With PBEsol, we obtain for K3SeF in Pm-3m (on the lattice of K3TeF) a reciprocal of the direction-averaged inverse hole effective mass of 0.850 m_0, a G_VRH of 12.55 GPa, a modulus of elasticity (Hill average) of 29.97 GPa, a c11 of 38.66 GPa and a c12 of 5.15 GPa.
With r2SCAN, we obtain for LiAg2Cl3 in Cmcm, no. 63 a reciprocal of the direction-averaged inverse hole effective mass of 0.727 m_0, a median photon energy hν for optical transitions of 8.762 eV and a total-energy difference E − E(ordered I4/mmm) of -5.090 meV/atom.
Calculations on Li2O (lithium oxide) in Pnma, no. 62 (+1.5% [001] uniaxial strain, lateral dimensions fixed) with PBEsol (remark: doubtful) yield a reciprocal of the direction-averaged inverse hole effective mass of 1.505 m_0.
With r2SCAN+D3(BJ), we obtain for C3HClTe3 in P21/c, no. 14 (under 2 GPa pressure) a reciprocal of the direction-averaged inverse hole effective mass of 1.135 m_0.
Calculations on Mg2AgGaTe3Se in Cm, no. 8 with LMBJ yield a reciprocal of the direction-averaged inverse hole effective mass of 0.630 m_0.
With r2SCAN, we obtain for HfSi3C4 in P-43m (Imm2 order with 50% unlike pairs) a reciprocal of the direction-averaged inverse hole effective mass of 0.784 m_0, a median photon energy hν for optical transitions of 5.809 eV and a total-energy difference E − E(ordered Amm2) of -1.046 meV/atom.
Calculations on C2H4N4 in P21/c, no. 14 with r2SCAN+rVV10 yield a reciprocal of the direction-averaged inverse hole effective mass of 4.593 m_0.
With r2SCAN+rVV10, we obtain for Ge2H2Cl4 in P21/c (remark: doubtful) a reciprocal of the direction-averaged inverse hole effective mass of 2.375 m_0.
With PBEsol, we obtain for Hg2Cd3S4Se in I-4m2, no. 119 (remark: doubtful: the gap is so narrow that the bands may be inverted) a reciprocal of the direction-averaged inverse hole effective mass of 0.087 m_0.
Calculations on BeHg3S4 in P-43m (at 1 GPa) with rMGGAC yield a reciprocal of the direction-averaged inverse hole effective mass of 0.936 m_0 and a median photon energy hν for optical transitions of 6.132 eV.
With rev-vdW-DF2, we obtain for LaSeCl in Pmmn, no. 59 a reciprocal of the direction-averaged inverse hole effective mass of 0.668 m_0.
Calculations on C10H8Cl2CuI2N2 in P-1, no. 2 (uniaxial [100] strain of +1.5%) with rVV10 yield a reciprocal of the direction-averaged inverse hole effective mass of 1.953 m_0, a highest spin magnetic moment among all atomic sites of 0.530 μB, a ΔE vs. the undeformed cell of 0.179 meV/atom and an applied uniaxial stress (σ > 0 for tension) of 0.169 GPa.
With r2SCAN+rVV10, we obtain for ordered Mg0.25Hg0.75S in R3m, no. 160 a reciprocal of the direction-averaged inverse hole effective mass of 0.139 m_0.
With rev-vdW-DF2, we obtain for AlSnTe3 in P-31m, no. 162 (same cell size and shape as AlGeTe3) (remark: doubtful: the gap is so narrow that the bands may be inverted) a reciprocal of the direction-averaged inverse hole effective mass of 0.405 m_0.
Calculations on Ca2ScIn3O8 in Cm with PBEsol (remark: doubtful) yield a reciprocal of the direction-averaged inverse hole effective mass of 2.420 m_0.
Calculations on C26H26S2 in P-1 (at 4 GPa) with SCC-DFTB+LJ (tight binding) yield a reciprocal of the direction-averaged inverse hole effective mass of 2.877 m_0.
Calculations on WO3 in P4/nmm (+4.5% shear strain between [100] and [001]) with PBEsol (remark: doubtful) yield a reciprocal of the direction-averaged inverse hole effective mass of 1.649 m_0.
Calculations on Cd3STe2 in Imm2 with LDA yield a reciprocal of the direction-averaged inverse hole effective mass of 0.112 m_0.
Calculations on γ-lead tetragermanate (+3.6% [100] uniaxial strain, lateral dimensions fixed) with LAK (remark: doubtful) yield a reciprocal of the direction-averaged inverse hole effective mass of 2.873 m_0.
With PBEsol, we obtain for CaBi2SnO6 in P-6m2, no. 187 a reciprocal of the direction-averaged inverse hole effective mass of 1.693 m_0.
With r2SCAN, we obtain for Ag2CdGeS2Se2 in Fmm2, no. 42 (remark: doubtful) a reciprocal of the direction-averaged inverse hole effective mass of 0.254 m_0.
With r2SCAN+rVV10, we obtain for InAl4PSb4 in I-4, no. 82 (under 1 GPa pressure) a reciprocal of the direction-averaged inverse hole effective mass of 0.248 m_0.
Calculations on C4H6N4O3S2 in P-1, no. 2 (under 2 GPa pressure) with r2SCAN+D3(BJ) (remark: doubtful: the cell isn't fully relaxed) yield a reciprocal of the direction-averaged inverse hole effective mass of 4.910 m_0.
With PBEsol, we obtain for MgGaBSe2STe in P1 (remark: doubtful) a reciprocal of the direction-averaged inverse hole effective mass of 1.042 m_0.